Calculations on a Zn atom (in C2H5OZn; bonded to O, and to 2 O of the surface) of the adsorbed product of the step O-ZnEt* + N2O → O-Zn(OEt)* + N2 (earlier: ZnEt2 binds at O-H and loses Et as C2H6) on hydroxylated wurtzite ZnO(0001), with 5.6 bridging OH per nm² (coverage 0.92 per nm²) with HSE06 ΔSCF on r²SCAN+rVV10 geometries (remark: not checked against measurements; the slab has an unscreened polarization field; the product may have lower forms) yield a Zn 2p3/2 binding-energy shift from the gas-phase ZnEt2 reference (Zn bonded to 2 C) of -3.53 eV.